Compound & Symmetry & Theory & Result \\
\hline
PdK2F6 & P-3m1, no. 164 & r²SCAN & electrons per atom (filled shells, K 3p) 6.0; band centre from the valence band top (filled shells, K 3p) -10.17 eV; electrons per atom (filled shells, Pd 4d) 7.6; band centre from the valence band top (filled shells, Pd 4d) -3.29 eV; electrons per atom (filled shells, F 2p) 5.6; band centre from the valence band top (filled shells, F 2p) -2.45 eV \\
V2Ba2OSe2F2 & I4/mmm, no. 139 & r²SCAN & electrons per atom (filled shells, Ba 5p) 5.9; band centre from the valence band top (filled shells, Ba 5p) -13.95 eV; electrons per atom (filled shells, V 3d) 3.6; band centre from the valence band top (filled shells, V 3d) -1.77 eV; electrons per atom (filled shells, O 2p) 5.1; band centre from the valence band top (filled shells, O 2p) -4.98 eV \\
HfTiMnFe & F-43m & r²SCAN & electrons per atom (filled shells, Hf 5d) 3.3; band centre from the Fermi level (filled shells, Hf 5d) -2.22 eV; electrons per atom (filled shells, Ti 3d) 2.9; band centre from the Fermi level (filled shells, Ti 3d) -1.66 eV; electrons per atom (filled shells, Mn 3d) 5.7; band centre from the Fermi level (filled shells, Mn 3d) -2.54 eV \\
SnAs3 & R-3m, no. 166 & r²SCAN & electrons per atom (filled shells, As 4p) 3.3; band centre from the Fermi level (filled shells, As 4p) -3.68 eV \\
Ag3Cl8 & C2/m, no. 12 & r²SCAN+rVV10 & electrons per atom (filled shells, Ag 4d) 9.5; band centre from the Fermi level (filled shells, Ag 4d) -3.73 eV; electrons per atom (filled shells, Cl 3p) 5.3; band centre from the Fermi level (filled shells, Cl 3p) -2.88 eV \\
Bi3O3S & R-3, no. 148 & r²SCAN & electrons per atom (filled shells, Bi 6s) 1.8; band centre from the Fermi level (filled shells, Bi 6s) -10.94 eV; electrons per atom (filled shells, Bi 6p) 1.7; band centre from the Fermi level (filled shells, Bi 6p) -5.06 eV; electrons per atom (filled shells, O 2p) 4.8; band centre from the Fermi level (filled shells, O 2p) -4.96 eV \\
Sn4AuAg & I-4m2, no. 119 & r²SCAN & electrons per atom (filled shells, Ag 4d) 9.8; band centre from the Fermi level (filled shells, Ag 4d) -5.28 eV; electrons per atom (filled shells, Au 5d) 9.6; band centre from the Fermi level (filled shells, Au 5d) -4.90 eV; electrons per atom (filled shells, Sn 5s) 1.6; band centre from the Fermi level (filled shells, Sn 5s) -6.93 eV \\
MgCaP & I4/mmm, no. 139 & r²SCAN & electrons per atom (filled shells, P 3p) 4.9; band centre from the Fermi level (filled shells, P 3p) -3.00 eV \\
Ga2ZnSc8 & C2/m, no. 12 & r²SCAN & electrons per atom (filled shells, Sc 3d) 1.9; band centre from the Fermi level (filled shells, Sc 3d) -1.19 eV; electrons per atom (filled shells, Zn 3d) 9.9; band centre from the Fermi level (filled shells, Zn 3d) -7.33 eV; electrons per atom (filled shells, Ga 4s) 1.3; band centre from the Fermi level (filled shells, Ga 4s) -6.64 eV \\
ScZr5Ga3 & P63/mcm & r²SCAN & electrons per atom (filled shells, Sc 3d) 1.8; band centre from the Fermi level (filled shells, Sc 3d) -1.29 eV; electrons per atom (filled shells, Zr 4d) 3.1; band centre from the Fermi level (filled shells, Zr 4d) -1.44 eV; electrons per atom (filled shells, Ga 4s) 1.2; band centre from the Fermi level (filled shells, Ga 4s) -6.55 eV \\
Ba6AsSe2I3 & C2/m & r²SCAN+rVV10 & electrons per atom (filled shells, Ba 5p) 6.0; band centre from the Fermi level (filled shells, Ba 5p) -14.85 eV; electrons per atom (filled shells, As 4s) 1.8; band centre from the Fermi level (filled shells, As 4s) -10.17 eV; electrons per atom (filled shells, As 4p) 5.0; band centre from the Fermi level (filled shells, As 4p) -2.26 eV \\
Hf2Pd9Ga & P4/mmm & r²SCAN & electrons per atom (filled shells, Ga 4p) 1.9; band centre from the Fermi level (filled shells, Ga 4p) -3.85 eV \\
PtPdZr6 & I4/mmm, no. 139 & r²SCAN & electrons per atom (filled shells, Zr 4d) 3.1; band centre from the Fermi level (filled shells, Zr 4d) -1.63 eV; electrons per atom (filled shells, Pd 4d) 9.2; band centre from the Fermi level (filled shells, Pd 4d) -3.79 eV; electrons per atom (filled shells, Pt 5d) 8.9; band centre from the Fermi level (filled shells, Pt 5d) -4.16 eV \\
ordered Ta2.5Nb0.5Sn & P-4m2, no. 115 & r²SCAN & electrons per atom (filled shells, Sn 5p) 3.0; band centre from the Fermi level (filled shells, Sn 5p) -3.51 eV \\
Y2Ir3Ge & R-3m & r²SCAN & electrons per atom (filled shells, Y 4d) 2.1; band centre from the Fermi level (filled shells, Y 4d) -2.86 eV; electrons per atom (filled shells, Ir 5d) 8.0; band centre from the Fermi level (filled shells, Ir 5d) -2.84 eV; electrons per atom (filled shells, Ge 4s) 1.3; band centre from the Fermi level (filled shells, Ge 4s) -9.92 eV \\
Rh4Fe3Mn & P4/mmm, no. 123 & r²SCAN & electrons per atom (filled shells, Mn 3d) 5.5; band centre from the Fermi level (filled shells, Mn 3d) -2.79 eV; electrons per atom (filled shells, Fe 3d) 6.4; band centre from the Fermi level (filled shells, Fe 3d) -4.15 eV; electrons per atom (filled shells, Rh 4d) 8.4; band centre from the Fermi level (filled shells, Rh 4d) -3.14 eV \\
C4H10CdN6OS2 & P2/c, no. 13 & r²SCAN+rVV10 & electrons per atom (filled shells, Cd 4d) 9.9; band centre from the valence band top (filled shells, Cd 4d) -7.38 eV; electrons per atom (filled shells, C 2p) 2.2; band centre from the valence band top (filled shells, C 2p) -4.49 eV; electrons per atom (filled shells, O 2p) 5.0; band centre from the valence band top (filled shells, O 2p) -4.38 eV \\
Sn2In2Se5 & C2/m, no. 12 & r²SCAN+rVV10 & electrons per atom (filled shells, Se 4p) 4.5; band centre from the valence band top (filled shells, Se 4p) -3.30 eV \\
AgPd4Te & P21/m, no. 11 & r²SCAN & electrons per atom (filled shells, Pd 4d) 9.4; band centre from the Fermi level (filled shells, Pd 4d) -2.56 eV; electrons per atom (filled shells, Ag 4d) 9.9; band centre from the Fermi level (filled shells, Ag 4d) -4.24 eV; electrons per atom (filled shells, Te 5s) 1.7; band centre from the Fermi level (filled shells, Te 5s) -12.48 eV \\
ZnAuY & P63/mmc, no. 194 & r²SCAN & electrons per atom (filled shells, Y 4d) 2.3; band centre from the Fermi level (filled shells, Y 4d) -2.40 eV; electrons per atom (filled shells, Au 5d) 9.6; band centre from the Fermi level (filled shells, Au 5d) -4.97 eV; electrons per atom (filled shells, Zn 3d) 10; band centre from the Fermi level (filled shells, Zn 3d) -7.40 eV \\
Cd2OBrF & C2/m, no. 12 & r²SCAN & electrons per atom (filled shells, F 2p) 5.8; band centre from the valence band top (filled shells, F 2p) -3.62 eV \\
MnBaBr4 & I41/amd, no. 141 & r²SCAN+U+rVV10 & electrons per atom (filled shells, Ba 5p) 6.0; band centre from the valence band top (filled shells, Ba 5p) -11.35 eV; electrons per atom (filled shells, Mn 3d) 5.2; band centre from the valence band top (filled shells, Mn 3d) -2.65 eV; electrons per atom (filled shells, Br 4p) 5.7; band centre from the valence band top (filled shells, Br 4p) -1.30 eV \\
Cu2AuZnAl & P21/m & r²SCAN & electrons per atom (filled shells, Cu 3d) 9.8; band centre from the Fermi level (filled shells, Cu 3d) -3.20 eV; electrons per atom (filled shells, Au 5d) 9.7; band centre from the Fermi level (filled shells, Au 5d) -5.62 eV; electrons per atom (filled shells, Zn 3d) 10; band centre from the Fermi level (filled shells, Zn 3d) -7.55 eV \\
InMnNa2Se4 & P2/m, no. 10 & r²SCAN & electrons per atom (filled shells, Mn 3d) 5.2; band centre from the Fermi level (filled shells, Mn 3d) -3.37 eV; electrons per atom (filled shells, In 5s) 1.0; band centre from the Fermi level (filled shells, In 5s) -6.30 eV; electrons per atom (filled shells, In 5p) 1.6; electrons per atom (filled shells, Se 4p) 4.9 \\
C12H9BrClN3O3 & Cc, no. 9 & r²SCAN+rVV10 & electrons per atom (filled shells, C 2p) 2.7; band centre from the valence band top (filled shells, C 2p) -4.87 eV; electrons per atom (filled shells, H 1s) 0.7; band centre from the valence band top (filled shells, H 1s) -5.30 eV; electrons per atom (filled shells, O 2p) 4.5; band centre from the valence band top (filled shells, O 2p) -3.34 eV \\
Al3Ni7La2 & P2/m, no. 10 & r²SCAN & electrons per atom (filled shells, La 5d) 2.5; band centre from the Fermi level (filled shells, La 5d) -2.68 eV; electrons per atom (filled shells, La 4f) 0.2; band centre from the Fermi level (filled shells, La 4f) -1.87 eV; electrons per atom (filled shells, Ni 3d) 8.9; band centre from the Fermi level (filled shells, Ni 3d) -1.84 eV \\
AmAsO4 & I41/a & r²SCAN & electrons per atom (filled shells, As 4p) 1.2; band centre from the valence band top (filled shells, As 4p) -6.37 eV; electrons per atom (filled shells, O 2p) 4.9; band centre from the valence band top (filled shells, O 2p) -3.95 eV \\
ordered Rb0.875Na0.125Si & Pa-3, no. 205 & r²SCAN & electrons per atom (filled shells, Rb 4p) 6.0; band centre from the valence band top (filled shells, Rb 4p) -11.73 eV; electrons per atom (filled shells, Si 3p) 3.1; band centre from the valence band top (filled shells, Si 3p) -1.35 eV \\
Fe2KS3 & Cmcm, no. 63 & r²SCAN & electrons per atom (filled shells, K 3p) 6.0; band centre from the valence band top (filled shells, K 3p) -13.64 eV; electrons per atom (filled shells, Fe 3d) 6.4; band centre from the valence band top (filled shells, Fe 3d) -3.13 eV; electrons per atom (filled shells, S 3p) 4.8; band centre from the valence band top (filled shells, S 3p) -2.95 eV \\
BaTb2PdO5 & P4/mbm & r²SCAN & electrons per atom (filled shells, Ba 5p) 5.9; band centre from the valence band top (filled shells, Ba 5p) -11.46 eV; electrons per atom (filled shells, Tb 5d) 1.3; band centre from the valence band top (filled shells, Tb 5d) -3.03 eV; electrons per atom (filled shells, Pd 4d) 8.6; band centre from the valence band top (filled shells, Pd 4d) -2.42 eV \\
GaIrRhSc & F-43m, no. 216 & r²SCAN & electrons per atom (filled shells, Sc 3d) 1.9; band centre from the Fermi level (filled shells, Sc 3d) -3.19 eV; electrons per atom (filled shells, Rh 4d) 8.4; band centre from the Fermi level (filled shells, Rh 4d) -3.07 eV; electrons per atom (filled shells, Ir 5d) 8.1; band centre from the Fermi level (filled shells, Ir 5d) -3.20 eV \\
Pa2AgLiO6 & R3, no. 146 & r²SCAN & electrons per atom (filled shells, O 2p) 4.7; band centre from the valence band top (filled shells, O 2p) -2.44 eV \\